Computed values

r2SCAN run on tetragonal Cu1 Fe1 Mn8 Ti10 (#139) (remark: doubtful: the cells may be in different spin or electronic states, so their differences needn't come from the stated change) finished: formation energy = -0.1 eV/atom